Crystal  Symmetry  Case  Functional  E_f [eV]
orthorhombic InZnPd  Pnma  neutral Zn monovacancy, Zn-rich  r2SCAN  0.85
lead-tin yellow type I (SnPb₂O₄)  P4₂/mbc  neutral O monovacancy, O-rich  r2SCAN  3.94
tetragonal AlInAg₂Se₄  I4̄  neutral Ag monovacancy, Ag-rich  r2SCAN  0.86
V4AlC3 MAX phase  P63/mmc  neutral C vacancy, C-rich  r2SCAN  0.33
HfSnO4  Cmmm  neutral O vacancy, O-rich  r2SCAN  4.92
rhombohedral Al₂Mg₃Se₆  R3̄m  neutral Mg monovacancy, Mg-rich  r2SCAN+rVV10  4.94
LiGdO2  Pnma  neutral Li vacancy, Li-rich  r2SCAN  4.37
orthorhombic Ag₃MgBa₄  Pmm2  neutral Ba monovacancy, Ba-rich  r2SCAN  0.79
rhombohedral Zn₁₅Ag₂K₂  R3̄m  neutral Zn monovacancy, Zn-rich  r2SCAN  0.49
monoclinic Cu₃Ba₂NaS₅  C2/m  neutral Cu monovacancy, Cu-rich  r2SCAN  0.14
NdAu2Al3  P6/mmm  neutral Al vacancy, Al-rich  r2SCAN  1.11
monoclinic PbAg₂O₂  C2/c  neutral O monovacancy, O-rich  HSE06  2.27